Calculated properties

compound; space group; case; measured; theory; remark; surface energy [J/m^2]
chalcopyrite ZnSnP2(110) surface; I-42d; 7.9 Å film; -; MACE-MPA-0 (machine-learned potential); -; 0.67
PdNiGeSi(100) surface; Pmn2_1; 5.2 Å film; -; PW91; doubtful: it includes the strain energy of another functional's geometry; 1.21
MgZnSSe; P3m1; (11-20) surface, 6.0 Å film; -; r2SCAN meta-GGA; -; 0.52
fluorite CdF2(111) surface; Fm-3m; 15.9 Å film; -; PET-MAD-S 1.6+D3(BJ) (machine-learned potential); -; 0.62
Al2CS(11-20) surface; R3m; 10.4 Å film; -; PBEsol+D3(BJ); doubtful: it includes the strain energy of another functional's geometry; 1.57
ScTaGa2As2; F222; (110) surface, 8.8 Å film; -; DFT (PBEsol); -; 0.89
GeSi2C2Sn(11-20) surface; P3m1; 7.0 Å film; -; r2SCAN meta-GGA; -; 1.15
MoB(110) surface; I4_1/amd; 6.6 Å film; -; SevenNet-0 (machine-learned potential); -; 2.19
ordered Sc0.5In0.5N(10-10) surface; R-3m; 5.6 Å film; -; r2SCAN meta-GGA; doubtful: it includes the strain energy of another functional's geometry; 2.76
Al3PAs2(010) surface; Cc; 11.9 Å film; -; DFT (PBEsol); -; 0.90
ScAgGe; P-62m; (10-10) surface, 3.9 Å film; -; DFT (PBE); doubtful: it includes the strain energy of another functional's geometry; 1.36
Ga2Al2P3As(010) surface; Cm; 5.9 Å film; -; PET-OMat-S (machine-learned potential); -; 0.81
omega-phase Ti(0001) surface; -; 7.5 Å film; Ti (P63/mmc): mean surface energy 1.7 J/m²; spline MEAM (force field); -; 1.98
AgCuIn4(100) surface; I422; 6.8 Å film; -; DFT (PBEsol); -; 0.65
K4HfCS6(010) surface; Imm2; 11.3 Å film; -; rSCAN; doubtful: it includes the strain energy of another functional's geometry; 0.23
ordered Ga0.4Al0.6As(11-20) surface; Cm; 8.0 Å film; -; r2SCAN meta-GGA; -; 0.80